SrCu₂Sb₂ in P4/nmm, No. 129; r2SCAN; spectral position of the reflectivity minimum 660 nm; R_min at the reflectivity dip 29 %
Rb₃CaPb₂Br₉ in P3̄m1, No. 164; r²SCAN+rVV10; volume per atom 39.0 Å³ per atom
Na₆SbP in P6̄m2, No. 187; HSE06; calculated band gap Eg 0.86 eV
4H(a)-TaSe₂; r²SCAN+rVV10; shear modulus of elasticity 28.3 GPa; Young's modulus E 70.6 GPa; Poisson ratio 0.25; volumetric mass density 8.42 g cm⁻³; B 36.0 GPa; universal anisotropy index A^U 4.6; vs observed: density 8.665 g/cm³ (4Ha); TaSe2 (phase not stated): bulk modulus 44 GPa